First-principles data

[HSE06] c-boron nitride, silicon-for-boron substitution complexed with a nitrogen vacancy (SiB–VN), charge -1, spin 1/2, about C1 symmetry, nucleus: B with 4 N at 1.55 to 1.57 Å, 2.48 Å from the atom with the most spin (remark: in a test radical the isotropic part was over 25% off the all-electron value): isotropic ¹¹B hyperfine coupling a = 13.2 MHz, axial ¹¹B hyperfine coupling b (A∥ = a + 2b) = 1.90 MHz
[HSE06] aluminum nitride, boron-for-aluminum substitution complexed with a lithium-for-aluminum substitution (BAl–LiAl), charge 0, spin 1, about C1 symmetry, nucleus: B with 4 N at 1.61 to 1.66 Å, part of the defect, 1.61 Å from the atom with the most spin (remark: in a test radical the isotropic part was over 25% off the all-electron value): isotropic ¹¹B hyperfine coupling a = -11.4 MHz, axial ¹¹B hyperfine coupling b (A∥ = a + 2b) = 1.19 MHz
[DD-PBE0 on HSE06 geometries] carbon (Fd-3m), substitutional boron complexed with substitutional beryllium (BC–BeC), charge 0, spin 1/2, about Cs symmetry, nucleus: B with 3 C at 1.53 to 1.54 Å and 1 Be at 2.03 Å, part of the defect, 2.82 Å from the atom with the most spin (remark: probably depends on the cell's size): isotropic ¹¹B hyperfine coupling a = -2.86 MHz, axial ¹¹B hyperfine coupling b (A∥ = a + 2b) = 1.44 MHz, quadrupole coupling eQVzz/h of ¹¹B = 4.97 MHz, net spin on the atom (in its Voronoi cell) = 0.000 electrons
[r²SCAN on HSE06 geometries] magnesium oxide, boron-for-magnesium substitution complexed with a boron-for-magnesium substitution (BMg–BMg), charge -1, spin 1/2, about C2v symmetry, nucleus: B with 2 O at 1.44 to 1.50 Å, 1 B at 1.55 Å and 1 Mg at 2.39 Å, part of the defect and with the most spin, mean of 2 alike (remark: in a test radical the isotropic part was over 25% off the all-electron value): isotropic ¹¹B hyperfine coupling a = 23.7 MHz, axial ¹¹B hyperfine coupling b (A∥ = a + 2b) = 28.5 MHz